Computed values

Within HSE06, Au8InSn2 (C2/m) (remark: doubtful: it includes the strain energy of another functional's geometry) is found to have a ΔHf of -0.05 eV atom⁻¹.
Substitutional Si on the P site (Si_P) (next to 4 In) in ordered In0.8Al0.2P0.4As0.6 (Imm2, #44) (site fraction 1/6) was studied in HSE06, where its calculated widest band gap in the vicinity of the Fermi level equals 0.943 eV and its calculated occupied-unoccupied gap equals 0.000 eV.